Calculated properties

Within DFT-PBEsol, tetragonal TiPtNiZn(100) surface (space group No. 119) (3.8 Å film) (remark: doubtful) is found to have an electron work function of 4.6 eV.
monoclinic Cd<sub>2</sub>HgZn<sub>2</sub>S<sub>5</sub> (space group No. 8) was studied in DFT-PBEsol, where its mean atomic volume equals 23 Å3/atom.
Sb at the S position (next to 1 Hf and 2 Zr) in trigonal HfZr<sub>3</sub>S<sub>4</sub>Se<sub>4</sub> (space group No. 143) (1 in 12) was studied in DD-RSH-CAM, where its total spin magnetic moment of the cell equals 1 μB and its max. atomic spin moment m<sub>s</sub> equals 0.300 μB.
Within HSEsol, the (10-10) surface of MgPdGa (space group P-62m) (8.5 Å film) is found to have a calculated energy gap of 0.0 eV.